DFT results

formula	space group	method	remark	result
IrCo2AgAl4	R-3m	DFT-HSE06	-	D(E) averaged from about 0.2 eV below to about 0.2 eV above EF 0.497 states/eV per atom
MoPtAgAl	F-43m	DFT-HSE06	-	D(E) averaged from about 0.2 eV below to about 0.2 eV above EF 0.363 states/eV per atom; spin polarization ratio near the Fermi energy 70.77 %; highest spin magnetic moment among all atomic sites 1.534 μB
Nb2AgO6	P-1, No. 2	TM	doubtful: a missing or small moment may come from starting with too little spin, or none	D(E) averaged from about 0.2 eV below to about 0.2 eV above EF 0.288 states/eV per atom
Ba2SnSb2	Immm, No. 71	AM05	-	D(E) averaged from about 0.2 eV below to about 0.2 eV above EF 0.462 states/eV per atom